Simulation summary

Q: What does RPBE//rev-vdW-DF2 give for the reaction Al(Me-amd)I2* → Al(Me-amd)I* + I* on Al-terminated θ-CuAl2(001) (Me-amd: N,N'-dimethylacetamidinate) (remark: this method puts whole depositions too far uphill)?
A: The reaction energy with each species adsorbed separately is -0.43 eV.

Task: estimate the PBE0-D3(BJ)//ωB97X-D3(BJ) result for the gas-phase dissociative ionization e⁻ + MgEt(NH2) → Mg(NH2) + C2H5⁺ + 2 e⁻ (remark: not checked against measurements).
Answer: Eth (thermochemical, 0 K) 10.41 eV

Q: What does DD-PBE0 on HSE06 geometries give for interstitial Hf in monoclinic HfO2 (space group P21/c) (charge -1, spin 1/2, about C1 symmetry, nucleus: Hf with 7 O at 2.08 to 2.32 Å and 1 Hf at 2.61 Å, 2.61 Å from the atom with the most spin)?
A: The spin density integrated over the atom's Voronoi cell is 0.129 electrons.

Q: What does PBEsol on r2SCAN geometries give for the coherent twin boundary on (111) in BeTe (space group F-43m) (a rotation twin)?
A: The electron potential-energy step across the fault, towards the cation face is -0.023 eV.

Q: What does HSE give for a substitutional As impurity at the Al site (AsAl) in sapphire (Al2O3) (charge -1, spin 1/2, about C3 symmetry, nucleus: Al with 6 O at 1.79 to 1.99 Å, 3.94 Å from the atom with the most spin, mean of 3 alike) (remark: the isotropic part lacks core polarization)?
A: The smallest-magnitude principal component of A(²⁷Al) is 1.24 MHz, the principal ²⁷Al hyperfine coupling of second-largest magnitude is 1.64 MHz and the largest-magnitude principal value of the ²⁷Al hyperfine tensor is 2.61 MHz.

Q: What does LAK on r2SCAN geometries give for an O atom (neighbours Ga at 1.81 Å (which has 4 O), Zn at 1.92 Å (4 O), In at 2.12 Å (5 O); 3.58 Å from the defect) at an O vacancy holding one H (charge -1; as H on metal; the missing O was bonded to 2 In and 1 Ga; nearest metals Ga at 1.8 Å, In at 2.2 Å, Zn at 2.7 Å, Ga at 3.0 Å and In at 3.2 Å) in InGaZnO4 (amorphous, low density, 4.75 g/cm³) (remark: such values missed their lab check; a learned potential made the glass; it may ionize in a larger cell; metals trap two of the electrons, and in HSE06 such forms are almost never as stable as charge +1)?
A: The ¹⁷O C_Q is 4.20 MHz and the ηQ is 0.46.

Q: What does RPBE//r2SCAN+rVV10 give for the reaction SiH3(NSi2H6) → SiH2(NSi2H6)* + H* on W(110) (clean surface) (in-plane cell area 1.13 nm²) (remark: r2SCAN+rVV10 missed its lab check on barriers)?
A: The activation barrier from the adsorbed state is 0.00 eV and the apparent barrier (transition state vs. separated reactants) is -4.45 eV.

Q: What does RPBE ΔSCF on r2SCAN+rVV10 geometries give for a Cl atom (bonded to Ir of the surface) of reacted WCl6 (split into Cl5W (on Ir and O) and Cl (on Ir)) on Ir(111) slab with a p(2×2) array of O adatoms in threefold fcc positions (¼ monolayer) (at a coverage of 0.98/nm²) (remark: its lab check passed, but had no case like this; other products may be lower)?
A: The BE(Cl 2p3/2) relative to the Fermi edge with single-line experimental calibration is 196.98 eV.

Task: estimate the scalar-relativistic r2SCAN result for a free pair of neutral phosphorus and iodine atoms (lowest-energy spin-unrestricted solution found).
Answer: number of spin-up minus spin-down electrons with the atoms 0.6 Å apart 2, number of spin-up minus spin-down electrons with the atoms 0.7 Å apart 2, number of spin-up minus spin-down electrons with the atoms 0.8 Å apart 2, number of spin-up minus spin-down electrons with the atoms 0.9 Å apart 2, number of spin-up minus spin-down electrons with the atoms 1 Å apart 2 and number of spin-up minus spin-down electrons with the atoms 1.1 Å apart 2

Task: estimate the ωB97M-V//ωB97X-D3(BJ) result for the gas-phase dissociative electron attachment e⁻ + SnMe3(dmae) → SnMe3 + dmae⁻ (dmae: 2-dimethylaminoethoxo) (remark: not checked against measurements).
Answer: Eth (thermochemical, 0 K) 1.89 eV

Task: estimate the scalar-relativistic MP2 result for a free pair of neutral yttrium and antimony atoms (pair energy minus the sum of the isolated-atom energies, lowest state found) (remark: not checked against measurements).
Answer: pair interaction energy at an interatomic distance of 1.5 Å 35.65 eV, pair interaction energy at an interatomic distance of 1.8 Å 10.41 eV, pair interaction energy at an interatomic distance of 2 Å 3.562 eV, pair interaction energy at an interatomic distance of 2.2 Å -0.490 eV and pair interaction energy at an interatomic distance of 2.4 Å -2.067 eV

Task: estimate the rev-vdW-DF2//r2SCAN+rVV10 result for CO on an unpassivated Ge(100) wafer surface, p(2×2) with buckled dimers (molecular adsorption, coverage 0.78 nm⁻²) (remark: the same calculation in r2SCAN+rVV10 missed its lab check).
Answer: E_ads (negative for stable adsorption) -0.65 eV